First-principles data

Within DFT-PBEsol, PdAgZnTl (space group F-43m) is found to have a compression modulus of 111 GPa.

Ni2Ir3Fe (space group Cmmm, orthorhombic) was studied in DFT-PBEsol, where its compression modulus equals 296 GPa.